Computed values

Within rev-vdW-DF2//r2SCAN+rVV10, AlEt3 adsorbed on GaN(0001), with OH on three in four of the top Ga atoms and H2O on the rest (molecular adsorption, coverage 0.95 nm⁻²) (remark: not checked against measurements; the slab has an unscreened polarization field; counts from the monomer, though the vapour can be largely dimers; the surface is metastable, as it has a lower form; at best metastable, as a reacted form is lower in r2SCAN+rVV10) is found to have an adsorption energy (negative if bound) of -1.02 eV.

Within optB88-vdW//rev-vdW-DF2, WOCl3* on Si-terminated tetragonal WSi2(112) precovered with 14.5 Si*/nm² (surface cell area 1.24 nm²) (remark: the same calculation in rev-vdW-DF2 missed its lab check on clean surfaces; the surface itself rearranges; the layer rearranges into a lower form than its reference; the search may have missed a lower arrangement of the layer) is found to have an adsorption energy (negative if bound) of -2.63 eV.

Within r2SCAN meta-GGA, Pt impurity in V2N [P-31m] (element-rich limits at μi = μi(pure element) or where a vacancy formation energy reaches zero, other compounds neglected) (remark: this method missed its lab check) is found to have an equilibrium activation energy of diffusion by V vacancies, from its most stable site (V-rich) of 4.90 eV and an equilibrium activation energy of diffusion by V vacancies, from its most stable site (N-rich) of 3.17 eV.

Within DD-PBE0 on HSE06 geometries, beryllium replacing hafnium (Be_Hf) in monoclinic HfO2 (charge -1, spin 1/2, about C1 symmetry, nucleus: O with 3 Hf at 2.11 to 2.24 Å and 1 O at 2.19 Å, with the most spin) (remark: this charge is never the stable one) is found to have an isotropic ¹⁷O hyperfine coupling a of -35.7 MHz, an axial ¹⁷O hyperfine coupling b (A∥ = a + 2b) of -103 MHz, a quadrupole coupling eQVzz/h of ¹⁷O of -10.6 MHz and a net spin on the atom (in its Voronoi cell) of 0.651 electrons.

Within HSE06-D3(BJ)//r2SCAN+rVV10, the reaction Zr* + F* + H2(g) → ZrH* + HF(g) at a top Zr atom (originally bonded to 6 F; already out on the surface, 6.4 Å from its lattice site) on surface-fluorinated monoclinic ZrO2(-111) (F coverage: 18.0 atoms/nm²) (1.33 nm² supercell with the surface rebuilt) (remark: not checked against measurements; includes a rearrangement of the surface; the surface has many rebuilt forms, and lower ones may exist; the surface is metastable, as it has a lower form) is found to have a reaction energy of the ligand's uptake of 2.05 eV.

Within r2SCAN meta-GGA, an H atom (of a hydroxyl; nearest O at 0.970 and 2.51 Å; its O has Ga at 1.95 Å (which has 3 O), Zn at 2.05 Å (4 O)) at interstitial H (charge -1; as a hydroxyl; nearest metals Ga at 2.5 Å, Zn at 2.6 Å, Zn at 2.7 Å, Ga at 2.7 Å and Ga at 3.6 Å) in amorphous Ga-Zn oxide (Ga:Zn = 1:1) (remark: such values missed their lab check, which had only other elements; a learned potential made the glass; metals trap two of the electrons; includes a lasting rearrangement of the glass) is found to have a quadrupole coupling C_Q of ²H of 0.290 MHz and a field-gradient asymmetry η of 0.04.

The recoil ejection of MgF4 from the surface of F-modified MgO(100) (O → 2 F, 2.8 per nm²), initially bare (kick along the outward normal to the group MgF4 as a whole with ligands that it shared with its neighbours, which has 4 F-Mg bonds to the surface and whose Mg is outermost, 1.41 nm² cell at 0 K) was studied in r2SCAN meta-GGA, where its mean length of its F-Mg bonds to the surface (before the kick) equals 1.94 Å, its mean Mg-F bond length within the group (before the kick) equals 1.96 Å, its total Bader charge of the group (before the kick) equals -1.74 e, its Bader charge of the kicked Mg (before the kick) equals 1.74 e and its mean Bader charge of the Mg bonded to it (before the kick) equals 1.70 e.

tetragonal (P42/nmc) HfO2 doped with Mg on 3.12% of the cation sites, with compensating vacancies on 1.56% and uncompensated vacancies on 1.56% of the O sites (relaxed lattice parameters and positions (zero stress), one Hf31MgO62 SQS, no configurational averaging) was studied in r2SCAN+rVV10 (remark: this method missed its lab check; the tetragonal cell is distorted, and is tetragonal only on average; the cell is held, and may deform if free; linear only in small fields; functionals disagree widely), where its mean static permittivity (at fixed strain) equals 52.2, its lowest principal static permittivity (at fixed strain) equals 18.7, its middle principal static permittivity (at fixed strain) equals 55.3 and its highest principal static permittivity (at fixed strain) equals 82.7.

SiH2Cl* on Si-terminated IrSi(011) (b < a < c) at a preadsorbed Si coverage of 7.6 nm⁻² (surface cell area 1.57 nm²) was studied in r2SCAN+rVV10//rev-vdW-DF2 (remark: the same calculation in rev-vdW-DF2 missed its lab check on clean surfaces), where its formation energy (against SiH4(g), HCl(g) and H2(g)) equals -1.74 eV and its change in adsorption energy from the clean surface (positive if weaker) equals 0.95 eV.

Within rev-vdW-DF2//r2SCAN+rVV10, the etch step (*Si)SiCl3 + *Si-Cl → *Si-*Si + SiCl4(g), where the two that stay were already bonded before the step (SiCl4 leaving, with a neighbour's Cl; once the site has reacted with 2 Cl2; Ge in place of one of the site's Si neighbours) on Si(100)-(2×1), with one Cl on each dimer atom (1.18 nm² cell) (remark: r2SCAN+rVV10 missed its lab check on desorption; a ligand bridges two atoms, which the equation doesn't show; includes the strain of a crowded layer; other bonds change too) is found to have a reaction energy (to the separated products) of -0.89 eV.

Mg diffusion along the Σ17 (410)[001] symmetric tilt grain boundary in fcc Cu was studied in RPBE (remark: the same calculation in r2SCAN missed its lab check), where its activation energy including any defect formation (along [1-40]) equals 1.91 eV.

Vacancy-mediated iridium diffusion in Ni3Si [Pm-3m] (Ni-site substitutional–vacancy pair, vacancy also on the Ni site) was studied in optB86b-vdW on r2SCAN geometries (remark: the same calculation in r2SCAN missed its lab check), where its activation energy of diffusion at a fixed vacancy concentration equals 1.06 eV.

the reaction CoCp2* → Co(cyclo[CCHCHCHCH])(Cp)* + H* on Co/Si-terminated CoSi(100) precovered with 10.2 H per nm² (surface cell area 1.56 nm²) was studied in rev-vdW-DF2 (remark: this method missed its lab check on clean surfaces' barriers; any barrier to entering the layer is left out), where its energy of the transition state relative to the gas-phase reactant equals -0.78 eV.

Within r2SCAN meta-GGA, a Zn atom (bonded to 4 O; 3.60 Å from the defect) at interstitial H (charge +1; as a hydroxyl; nearest metals Ga at 2.6 Å, In at 2.7 Å, In at 2.8 Å, In at 2.9 Å and Zn at 3.3 Å) in amorphous phase of In-Ga-Zn-O with 5:1:6 cation stoichiometry (remark: not checked against measurements; a learned potential made the glass; without the cell's charged background, about 0.2 eV higher per unit of positive charge; with the core hole its sign may differ) is found to have an initial-state Zn 1s binding-energy shift (relative to its element's mean in the defect-free film) of 0.01 eV and an initial-state Zn 1s binding-energy shift (relative to the same atom without the defect) of 0.02 eV.

An In atom (bonded to 3 Cl, and to 3 O of the surface) of intact adsorbed InCl3 on clean α-Al2O3(0001) (θ = 0.73 nm⁻²) was studied in PBEsol ΔSCF on r2SCAN+rVV10 geometries (remark: not checked against measurements), where its core-level In 3d5/2 binding-energy shift (relative to In bonded to 3 Cl in gaseous InCl3) equals -2.13 eV.

Within r2SCAN+rVV10, the etch step (*O)TiF3 + H2O(g) → *OH + TiF3(OH)(g) (H2O breaking the last Ti-O back bond; once the site has reacted with 2 HF; Ti in place of the reacting Si atom; the site also has a dative bond to *OH) on α-cristobalite SiO2(101) with 4.9 single silanols per nm² (1.63 nm² cell) (remark: the saddle covers only a later part of the step) is found to have a zero-point correction to the activation barrier (from the adsorbed state) of -0.09 eV and a zero-point correction to the transition-state energy (relative to the separated reactants) of 0.00 eV.

A Ga atom (bonded to 4 O at 1.77 to 1.86 Å) in amorphous phase of In-Ga-Zn-O with 1:4:1 cation stoichiometry (quenched sample no. 6, free of defects) was studied in r2SCAN with semicore states (remark: such values missed their lab check; a learned potential made the glass), where its quadrupole coupling C_Q of ⁷¹Ga equals -22.6 MHz.

Within RPBE//r2SCAN+rVV10, the reaction 1/2 Br2(g) → Br(surface) on Br-covered Pd(111) at a coverage of 11.4 Br atoms/nm², starting from the clean surface (0.79 nm² surface cell) (remark: r2SCAN+rVV10 missed its lab check; a rebuilt layer, which a real surface needn't reach; its electronic state is in doubt; r2SCAN+rVV10's magnetism here may be an artefact) is found to have a mean reaction energy (from zero up to this coverage) of -0.63 eV and a mean reaction energy (from 7.6 per nm² up to this coverage) of -0.33 eV.

the aqueous equilibrium [Sn(C6H4O2)(H2O)2] + C6H4O2²⁻ ⇌ [Sn(C6H4O2)2]²⁻ + 2 H2O (ligand, in any protonation state: catecholate) was studied in ωB97M-V/SMD//B3LYP-D4 with 12 explicit outer waters (remark: this method missed its lab check; the method's mean absolute error on like measurements is 2.5 log units), where its log10 of the binding constant at 25 °C equals 10.4 and its standard Gibbs energy of reaction at 25 °C equals -59.3 kJ/mol.

Within optB88-vdW//rev-vdW-DF2, the reaction SiI2OCH(CH3)2* → CH3CH(CH3)O* + SiI2* on Si/Ti-terminated C54-TiSi2(131) (axes a < b < c) (remark: not checked against measurements) is found to have a reaction energy (each species adsorbed separately) of -0.13 eV.

A Zn atom (bonded to 5 O; 3.47 Å from the defect) at interstitial H (charge -1; as a hydroxyl; nearest metals Zn at 2.5 Å, In at 2.6 Å, Zn at 2.9 Å, In at 2.9 Å and Zn at 3.4 Å) in amorphous phase of In-Ga-Zn-O with 1:1:4 cation stoichiometry was studied in HSE06 on r2SCAN geometries (remark: such values missed their lab check; a learned potential made the glass; metals trap two of the electrons, and in HSE06 such forms are almost never as stable as charge +1; includes a lasting rearrangement of the glass), where its quadrupole coupling C_Q of ⁶⁷Zn equals -18.3 MHz.

Within r2SCAN meta-GGA, mercury replacing indium (Hg_In) in c-In2O3 (on In bonded to 6 O at 2.19 Å on average, magnetization 0 μB per cell at charge +1 and 1 μB per cell at charge 0) (remark: the host also self-traps holes; such barriers missed their lab check, and real ones can be far lower) is found to have a classical capture barrier from the configuration-coordinate curves (hole capture at charge 0) of 0.02 eV and a Marcus capture barrier (hole capture at charge 0) of 0.03 eV.

Within HSE06 hybrid DFT, a Si atom (bonded to 1 H at 1.49 Å and 3 Si at 2.27 to 2.36 Å; bonded to the added H; 2.0 Å into the Si from the interface) at a Si vacancy with added 2 H (charge +2; 2.9 Å into the Si from the interface) in a stack of SiO2/Si(001) stack (structure 3) (remark: one small model of the interface; atoms move off their sites) is found to have an intrinsic-atomic-orbital (IAO) charge of Si (ground state) of 0.02 e.

A germanium–carbon defect pair (Ge_Al–C_N) in wurtzite AlN (charge -1, spin 1/2, about Cs symmetry, nucleus: Al with 4 N at 1.85 to 1.91 Å, 3.16 Å from the atom with the most spin, mean of 2 alike) was studied in DD-PBE0 on HSE06 geometries (remark: this charge is never the stable one; rough, as it's sensitive to the k-mesh; the isotropic part lacks core polarization), where its isotropic ²⁷Al hyperfine coupling a equals 10.3 MHz and its axial ²⁷Al hyperfine coupling b (A∥ = a + 2b) equals 1.18 MHz.